Calculated properties

Nb2Ti3C5 (niobium titanium carbide) in R-3m, substitutional germanium on the carbon site (GeC) (site 2 of 3), 1 in 20 / SOGGA11 / density of electronic states g(E) within roughly 0.4 eV on either side of the Fermi level: 0.316 states/eV per atom
Pt5SSe8Te in P3m1, neutral Pt vacancy (site 2 of 5), 45-atom cell, from the pure elements / PET-MAD-S 1.6 (machine-learned potential) (remark: doubtful: it includes the strain energy of another functional's geometry) / energy of formation: 3.51 eV